## Hg2Cd4TeSSe4 [Cm]
DFT (PBEsol) results
volume: 28.7 Å³ per atom